According to r2SCAN+D4, monoclinic ordered Al₁.₅Ga₀.₅SSe₂ [Cm] has a hole mass (harmonic mean over directions) of 0.507 m_e.
According to MACE-MPA-0 (machine-learned potential), rhombohedral Li₆As₂O₆SeS [R3] (remark: doubtful: it relaxed to a cell whose proportions differ from the given one's by over 8%) has a shear modulus (Hill average) of 13.84 GPa, a Young's modulus (Hill average) of 35.56 GPa, an elastic constant C11 of 54.78 GPa, an elastic constant C12 of 21.38 GPa, an elastic constant C13 of 14.84 GPa and an elastic constant C33 of 40.43 GPa.
At the N12 level, TaSi2C3 [P3m1] (+2% uniaxial strain along [0001], other dimensions held) shows a calculated band gap of 0.00 eV.
At the GGA-PBEsol level, tetragonal ordered SrTe₀.₂₅Se₀.₇₅ [P4/mmm] shows a bulk modulus of 42 GPa.
According to MS-B86bl, monoclinic AgMgCuSe₂ [P2/c] has a hole mass (harmonic mean over directions) of 0.587 m_e.
According to r²SCAN, rhombohedral Rb₄AgH₅ [R3̄m] has a density of 3.449 g/cm³, a mean distance to the nearest neighbour of 2.758 Å, a lattice constant a of 3.906 Å, a lattice constant c of 49.72 Å and a mean distance from the Ag site to its 6 nearest neighbours of 2.435 Å.
According to GGA-PBEsol, tetragonal WAg₂Cu [I4/mmm] has a formation energy of 0.76 eV/atom.
At the SG4 level, tetragonal Ti₃HfCN₃ [I4mm] shows a volume of 10.0 Å³/atom.